Computed values

crystal  symmetry  system  method  remark  result
In<sub>2</sub>ZnTe<sub>3</sub>Se  P1  Te vacancy, 1a site (0.64, 0.14, 0.26), most favorable growth conditions for the defect  r2SCAN+rVV10 with HSE06 band edges  -  formation energy with the Fermi level at midgap 1.60 eV
HfZrO4  Pc  Ta on Hf's site next to a vacancy of O, an ordered alloy  HSE06 hybrid DFT  shallow levels aren't counted  max. stable charge state 3 e
stillwellite-type PbBPO<sub>5</sub>  -  (10-10) facet, top layer O, then O and PbP, from the bulk band edges  HSE06 hybrid DFT  -  E<sub>vac</sub> − E<sub>CBM</sub> 3.01 eV
K4Ru(NO2)6  R-3  (10-11) surface, ending in O over KO, from the bulk band edges  HSE06 hybrid DFT  -  E<sub>vac</sub> − E<sub>CBM</sub> 2.48 eV